Simulation summary

According to HSE06 on r2SCAN geometries (VASP), Na in an interstitial site at the coherent twin boundary with (111) twin plane in Ge (space group Fd3̄m, cubic) (net charge +1 e) (remark: not checked against measurements) has a defect–fault interaction energy at the energetically preferred fault site, negative if attractive of -0.542 eV.
According to PBEsol on r2SCAN geometries, Be substituting for Ru at the I1 intrinsic stacking fault on (0001) in Ru (space group P6₃/mmc, hexagonal) (remark: not checked against measurements; the reference site may not be converged) has an E_seg at the site nearest the fault plane, negative for binding of -0.129 eV and an E_seg at the most stable site near the fault, negative for binding of -0.162 eV.
At the PBEsol on r2SCAN geometries level, Be solute atom at an Al lattice site near the I2 SF on (0001) of AlN (space group P6₃mc, hexagonal) (net charge -1 e) (remark: not checked against measurements) shows a dopant segregation energy at the site closest to the fault plane, taken from the side of the polar fault with the lower dopant energy, negative values meaning segregation is favored of 0.316 eV and a minimum segregation energy over sites near the planar fault, for the side of the polar fault on which the defect has the lower energy, negative if bound to the fault of 0.060 eV.
According to RPBE on rescaled rev-vdW-DF2 geometries, Cu substituting for one Si atom in the top layer of the Co/Si-terminated CoSi(100) surface (remark: the same calculation in rev-vdW-DF2 missed its lab check on pure metals) has a segregation energy relative to the equivalent site 4.4 Å below the surface (negative if this site is favored) of -0.06 eV.
At the PBEsol on r2SCAN geometries level, S substituting for Ir at the unstable stacking fault for 1/6[112̄] slip on (111) in Ir (space group Fm3̄m, cubic) (remark: not checked against measurements; a lower structure may be missing) shows an E_seg at the site nearest the fault plane, negative for binding of -0.545 eV.
According to r2SCAN meta-GGA, Zr on Si's site at the antiphase boundary on (110) in SiC (space group F-43m) (after sliding sideways from the ideal structure, charge 0) (remark: not checked against measurements; the reference site may not be converged) has an E_seg at the site nearest the fault plane, negative for binding of 0.372 eV and an E_seg at the most stable site near the fault, negative for binding of -0.584 eV.
According to RPBE on r2SCAN geometries, Pt substituting for Rh at the unstable stacking fault for 1/6[112̄] slip on (111) in Rh (space group Fm3̄m, cubic) (remark: not checked against measurements) has an E_seg at the site nearest the fault plane, negative for binding of -0.051 eV.
At the r2SCAN meta-GGA level, Ca_Cu at the (111) extrinsic stacking fault in Cu (space group Fm3̄m, cubic) (remark: not checked against measurements) shows an E_seg at the site nearest the fault plane, negative for binding of -0.063 eV.
At the r2SCAN (VASP) level, Sc_In at the (111) intrinsic stacking fault in InAs (space group F4̄3m, cubic) (net charge 0 e) (remark: not checked against measurements) shows an E_seg at the site nearest the fault plane, negative for binding of -0.068 eV and a change in the fault energy per 1% of sites (of the In sites, estimated for a dilute random solution) of -1.4 mJ/m².
At the rev-vdW-DF2 level, As occupying a single Si vacancy 0.6 Å below the δ-Ni₂Si(100) surface with Ni termination (c > a > b cell setting, As does not stay on the site when relaxed) (remark: this method missed its lab check on pure metals) shows a segregation energy relative to the equivalent site 3.5 Å below the surface (negative if this site is favored) of -1.27 eV.
According to PBEsol on r2SCAN geometries, substitutional Cr solute on the Mo site at a coherent (112) twin boundary in Mo (space group Im3̄m, cubic) (remark: not checked against measurements; the guest's magnetic state differs between sites; this method finds another magnetic state) has an E_seg at the site nearest the fault plane, negative for binding of 0.098 eV and an E_seg at the most stable site near the fault, negative for binding of -0.060 eV.
According to PBEsol on rescaled r2SCAN geometries (VASP), In_Au at the (111) intrinsic stacking fault in Au (space group Fm3̄m, cubic) (remark: not checked against measurements) has an E_seg at the site nearest the fault plane, negative for binding of -0.094 eV.
According to r2SCAN (VASP), Mn_Ga at the (111) intrinsic stacking fault in GaAs (space group F4̄3m, cubic) (net charge -1 e) (remark: not checked against measurements; uncertain by about 0.005 eV from the potential step across the fault) has a dopant segregation energy at the site closest to the fault plane, taken from the side of the polar fault with the lower dopant energy, negative values meaning segregation is favored of -0.025 eV.
According to r2SCAN meta-GGA, Bi substituting for N at the I1 intrinsic stacking fault on (0001) in GaN (space group P6₃mc, hexagonal) (net charge 0 e) (remark: not checked against measurements) has an E_seg at the site nearest the fault plane, negative for binding of -0.054 eV, an E_seg at the most stable site near the fault, negative for binding of -0.087 eV and a change in fault energy per 1% of sites, estimated for a dilute random solid solution of -1.2 mJ/m².
At the HSE06 on r2SCAN geometries level, Ca on Zn's site at the I1 stacking fault on (0001) in ZnO (space group P63mc) (charge 0) (remark: not checked against measurements) shows an E_seg at the site nearest the fault plane, negative for binding of -0.021 eV.
According to r2SCAN meta-GGA, Cu_i at a (110) anti-phase boundary (APB) in AlAs (space group F4̄3m, cubic) (with an in-plane translation away from the ideal structure, q = +1) (remark: not checked against measurements) has a defect–fault interaction energy at the energetically preferred fault site, negative if attractive of -0.208 eV.
According to r2SCAN (VASP), B_Si at the (111) extrinsic stacking fault in Si (space group Fd3̄m, cubic) (q = 0, impurity together with the carrier it contributes, as at high dopant concentration) (remark: not checked against measurements) has an E_seg at the site nearest the fault plane, negative for binding of -0.039 eV.
According to RPBE on r2SCAN geometries, Zn substituting for W at the unstable stacking fault for 1/2[11̄1] slip on (110) in W (space group Im3̄m, cubic) (remark: not checked against measurements; the reference site may not be converged) has an E_seg at the site nearest the fault plane, negative for binding of -0.698 eV.
According to RPBE on r2SCAN geometries, substitutional Al on the Ru site at the [001](110) unstable stacking fault in RuAl (space group Pm3̄m, cubic) (remark: not checked against measurements; the straight path's top, though a path that relaxes sideways is lower) has an E_seg at the site nearest the fault plane, negative for binding of 0.122 eV and an E_seg at the most stable site near the fault, negative for binding of -0.012 eV.
At the PBEsol on r2SCAN geometries level, S_Se at the (111) intrinsic stacking fault in ZnSe (space group F4̄3m, cubic) (net charge 0 e) (remark: not checked against measurements) shows an E_seg at the site nearest the fault plane, negative for binding of 0.003 eV and an E_seg at the most stable site near the fault, negative for binding of 0.001 eV.